formula	symmetry	system	theory	result	observed
BaCaSn	Pnma	-	r2SCAN	energy cost of the most favourable interchange of two atoms of different species 0.69 eV	-
LiSc2O3	Cmmm	-	r2SCAN	bulk modulus 175 GPa	-
La3Pd2Cu9	Immm	-	r2SCAN	heat of formation -0.26 eV/atom	-
orthorhombic ditungsten carbide	-	(111) surface plane	PBEsol	electron work function 4.29 eV	W2C (phase not stated): work function = 4.58 eV (Richardson value, A = 190 A/cm2K2, thermionic emission)
K2MgSnS4	C2	no spin	r²SCAN+rVV10	computed band gap Eg 2.98 eV	-
NaCuHfSe3	Pnma	-	r²SCAN+rVV10	magnetization M 0.00 μ_B/atom	-
rutile-type iridium oxide	-	-	r2SCAN	shear modulus 109 GPa; Young's modulus 290 GPa	-
Na2SrMnV2O8	P21/c	interstitial O	r²SCAN+U	single-atom oxygen binding energy in the host -0.81 eV; effective volume of one added oxygen atom 7.0 Å3; Δμ_tot of the cell upon incorporation of a single O atom 0.00 Bohr magnetons; unsigned volume change induced by one extra oxygen atom 6.98 Å3	-
rock-salt tantalum carbide	-	rich: C	LDA	surface formation energy of the most favourable termination of the easiest face at the C-rich extreme 1.90 J m⁻²; electron work function for the energetically most favorable surface orientation and termination in the carbon-rich limit 3.95 eV	-
Cu2CdGeTe3S	Cm	(010) surface plane	r2SCAN	non-dissociative CH4 adsorption energy with the r2SCAN functional -0.13 eV	-
NbIrMoS7	C2/m	(100) surface	r²SCAN+D4	E_surf 0.22 J m⁻²	-
Fe4GaAl3	I4/mmm	-	r2SCAN	ρ 6.08 g cm⁻³; formation energy with respect to competing phases 68 meV/atom; cohesive energy 4.19 eV/atom; DOS at EF 0.45 per eV per atom	-
L12 Ni3Ge	Pm-3m	interstitial F	r2SCAN	single-atom fluorine binding energy in the host -1.36 eV; effective volume of one added fluorine atom 16.1 Å3; Δμ_tot of the cell upon incorporation of a single F atom 1.94 Bohr magnetons	-
CuZn2GaTe4	I-42m	-	r²SCAN+rVV10	ρ 5.83 g cm⁻³; formation energy with respect to competing phases 5 meV/atom; cohesive energy 2.97 eV/atom	-
Li2Pb2S3	P-3m1	-	HSE06	computed band gap Eg 1.62 eV	-
KAuHg3	Cmcm	-	r2SCAN	average volume per atom 28.2 Å³ per atom	-